Ca2AgC (calcium silver carbide) [Cmcm]; DFT-r2SCAN; density: 3.801 g/cm³; mean distance to the nearest neighbour: 2.613 Å; lattice constant a: 3.518 Å; lattice constant b: 19.69 Å; lattice constant c: 5.045 Å; mean distance from C to its 6 nearest neighbours: 2.559 Å
As4Ga2In6P3Sb [Fmm2]; DFT-r2SCAN; density: 5.222 g/cm³; mean distance to the nearest neighbour: 2.548 Å; lattice constant a: 8.438 Å; lattice constant b: 8.446 Å; lattice constant c: 23.96 Å; mean distance from Sb to its 4 nearest neighbours: 2.702 Å
Be2SiCN4 [I-4]; DFT-HSE06; density: 3.311 g/cm³; mean distance to the nearest neighbour: 1.584 Å; mean distance from C to its 4 nearest neighbours: 1.493 Å; mean distance from Si to its 4 nearest neighbours: 1.723 Å
Ni-Mn-Fe compound Ni2MnFe [C2]; DFT-PBEsol (remark: doubtful); density: 8.852 g/cm³; mean distance to the nearest neighbour: 2.450 Å; lattice constant a: 8.619 Å; lattice constant b: 4.943 Å; lattice constant c: 7.408 Å; β of the conventional cell: 125.5 °
Bi2CaCdNPSr4 [P4mm]; DFT-PBEsol; density: 5.438 g/cm³; mean distance to the nearest neighbour: 2.735 Å; lattice constant a: 5.554 Å; lattice constant c: 9.563 Å; mean distance from N to its 6 nearest neighbours: 2.578 Å; mean distance from P to its 6 nearest neighbours: 2.720 Å
Mg3ZnPt6Si2 (magnesium zinc platinum silicide) [R3m]; DFT-PBEsol; density: 12.02 g/cm³; mean distance to the nearest neighbour: 2.545 Å; lattice constant a: 5.400 Å; lattice constant c: 22.41 Å; mean distance from Mg to its 16 nearest neighbours: 3.047 Å; mean distance from Zn to its 16 nearest neighbours: 3.035 Å
Mn-Cr-Pt compound MnCr3Pt12 [Im-3m]; DFT-PBEsol; density: 18.38 g/cm³; mean distance to the nearest neighbour: 2.725 Å; lattice constant a: 7.726 Å; mean distance from Mn to its 12 nearest neighbours: 2.740 Å; mean distance from Cr to its 12 nearest neighbours: 2.729 Å
VHf2SeS5 [Cm]; r2SCAN+rVV10; density: 5.559 g/cm³; mean distance to the nearest neighbour: 2.447 Å; lattice constant a: 6.150 Å; lattice constant b: 10.67 Å; lattice constant c: 5.893 Å; β of the conventional cell: 91.00 °
FeCoB2 (iron cobalt boride) [Amm2]; DFT-PBEsol; density: 7.422 g/cm³; mean distance to the nearest neighbour: 1.957 Å; mean distance from Fe to its 7 nearest neighbours: 2.099 Å; mean distance from Co to its 7 nearest neighbours: 2.096 Å
OS7Sn4 [R3m]; DFT-r2SCAN; density: 4.413 g/cm³; mean distance to the nearest neighbour: 2.430 Å; lattice constant a: 7.153 Å; lattice constant c: 18.22 Å; mean distance from S to its 3 nearest neighbours: 2.569 Å; mean distance from O to its 3 nearest neighbours: 2.167 Å
Al6CN5Ti12 [P-31m]; DFT-r2SCAN; density: 4.286 g/cm³; mean distance to the nearest neighbour: 2.267 Å; lattice constant a: 5.187 Å; lattice constant c: 13.61 Å; mean distance from N to its 6 nearest neighbours: 2.083 Å; mean distance from C to its 6 nearest neighbours: 2.093 Å
AlNiRu2SiTi [I4mm]; DFT-r2SCAN; density: 7.807 g/cm³; mean distance to the nearest neighbour: 2.538 Å; lattice constant a: 4.252 Å; lattice constant c: 17.12 Å; mean distance from Al to its 14 nearest neighbours: 2.725 Å; mean distance from Si to its 14 nearest neighbours: 2.728 Å
Fe-Co-Ni-Pd compound Fe2Co5Ni2Pd3 [C2/m]; DFT-PBEsol; density: 9.934 g/cm³; mean distance to the nearest neighbour: 2.455 Å; lattice constant a: 10.78 Å; lattice constant b: 3.651 Å; lattice constant c: 8.003 Å; β of the conventional cell: 116.5 °
MgSTe5Zn5 [Pm]; DFT-HSE06; density: 5.051 g/cm³; mean distance to the nearest neighbour: 2.570 Å; lattice constant a: 7.453 Å; lattice constant b: 4.290 Å; lattice constant c: 10.50 Å; β of the conventional cell: 90.27 °
Ba2GeO6Sn [P2_1]; DFT-r2SCAN; density: 5.256 g/cm³; mean distance to the nearest neighbour: 1.999 Å; lattice constant a: 4.296 Å; lattice constant b: 13.63 Å; lattice constant c: 6.066 Å; β of the conventional cell: 90.33 °
Ag2BeSe2SiTe2 [C2]; DFT-HSE06; density: 5.498 g/cm³; mean distance to the nearest neighbour: 2.423 Å; lattice constant a: 8.638 Å; lattice constant b: 10.78 Å; lattice constant c: 5.980 Å; β of the conventional cell: 133.7 °
Ba2CuAuAs2 (barium copper gold arsenide) [C2/m]; DFT-r2SCAN; density: 7.199 g/cm³; mean distance to the nearest neighbour: 2.819 Å; lattice constant a: 19.94 Å; lattice constant b: 4.454 Å; lattice constant c: 7.719 Å; β of the conventional cell: 112.8 °
Na9Ta2VTe12 (sodium tantalum vanadium telluride) [P3m1]; DFT-HSE06; density: 4.651 g/cm³; mean distance to the nearest neighbour: 2.829 Å; lattice constant a: 11.35 Å; lattice constant c: 6.878 Å; mean distance from V to its 4 nearest neighbours: 2.498 Å; mean distance from Ta to its 4 nearest neighbours: 2.616 Å
Br4Ce6Cl2Ge3 [C2/m]; rev-vdW-DF2; density: 5.345 g/cm³; mean distance to the nearest neighbour: 2.933 Å; lattice constant a: 7.308 Å; lattice constant b: 12.67 Å; lattice constant c: 9.727 Å; β of the conventional cell: 90.42 °
Mn2Al5Ga [Pnnm]; DFT-PBEsol; density: 4.112 g/cm³; mean distance to the nearest neighbour: 2.399 Å; lattice constant a: 6.125 Å; lattice constant b: 6.199 Å; lattice constant c: 6.690 Å; mean distance from Ga to its 2 nearest neighbours: 2.376 Å
LaThPt4Si4 (lanthanum thorium platinum silicide) [Cmmm]; DFT-PBEsol; density: 11.84 g/cm³; mean distance to the nearest neighbour: 2.582 Å; lattice constant a: 5.941 Å; lattice constant b: 9.945 Å; lattice constant c: 6.000 Å; mean distance from Th to its 16 nearest neighbours: 3.233 Å
La8S3Sb5 [R-3m]; DFT-r2SCAN; density: 5.965 g/cm³; mean distance to the nearest neighbour: 3.125 Å; lattice constant a: 8.953 Å; lattice constant c: 21.85 Å; mean distance from Sb to its 6 nearest neighbours: 3.206 Å
Zn5In2Te4Se4 [C2]; DFT-HSE06; density: 5.415 g/cm³; mean distance to the nearest neighbour: 2.536 Å; lattice constant a: 11.96 Å; lattice constant b: 11.83 Å; lattice constant c: 8.376 Å; β of the conventional cell: 134.3 °
TaV2Ge2 (tantalum vanadium germanide) [P4/mbm]; DFT-r2SCAN; density: 9.613 g/cm³; mean distance to the nearest neighbour: 2.533 Å; lattice constant a: 6.711 Å; lattice constant c: 3.284 Å; mean distance from V to its 6 nearest neighbours: 2.575 Å
Zr-Ir-Sn compound ZrIrSn [Pnma]; DFT-r2SCAN; density: 11.33 g/cm³; mean distance to the nearest neighbour: 2.733 Å; lattice constant a: 6.993 Å; lattice constant b: 4.288 Å; lattice constant c: 7.864 Å; mean distance from Zr to its 8 nearest neighbours: 2.960 Å
Zn3CdO8 (zinc cadmium oxide) [R-3]; DFT-PBEsol; density: 5.860 g/cm³; mean distance to the nearest neighbour: 1.706 Å; lattice constant a: 7.028 Å; lattice constant c: 8.677 Å; mean distance from Zn to its 6 nearest neighbours: 2.115 Å; mean distance from Cd to its 6 nearest neighbours: 2.267 Å
La4AgAu3 [Pm]; DFT-r2SCAN; density: 9.366 g/cm³; mean distance to the nearest neighbour: 3.111 Å; lattice constant a: 5.944 Å; lattice constant b: 4.892 Å; lattice constant c: 7.649 Å; β of the conventional cell: 90.18 °
Sc3HfTiN4 (scandium hafnium titanium nitride) [C2/m]; DFT-r2SCAN; density: 6.205 g/cm³; mean distance to the nearest neighbour: 2.198 Å; lattice constant a: 26.02 Å; lattice constant b: 3.154 Å; lattice constant c: 5.454 Å; β of the conventional cell: 93.98 °
CoFeLa2N2Sn2 [P-4m2]; DFT-PBEsol; density: 7.700 g/cm³; mean distance to the nearest neighbour: 2.300 Å; mean distance from Co to its 8 nearest neighbours: 2.604 Å; mean distance from Fe to its 8 nearest neighbours: 2.604 Å
Ag-Au-Sn compound AgAu3Sn [Cm]; DFT-PBEsol; density: 15.08 g/cm³; mean distance to the nearest neighbour: 2.877 Å; mean distance from Ag to its 12 nearest neighbours: 2.939 Å; mean distance from Au to its 12 nearest neighbours: 2.941 Å
Ge4SSeTe2 [Cm]; DFT-PBEsol; density: 5.698 g/cm³; mean distance to the nearest neighbour: 2.616 Å; lattice constant a: 8.306 Å; lattice constant b: 8.081 Å; lattice constant c: 11.97 Å; β of the conventional cell: 107.7 °
Sr-Zn-In-Ga compound Sr2Zn2InGa5 [C2]; DFT-r2SCAN; density: 5.973 g/cm³; mean distance to the nearest neighbour: 2.718 Å; lattice constant a: 6.232 Å; lattice constant b: 11.04 Å; lattice constant c: 6.217 Å; β of the conventional cell: 90.13 °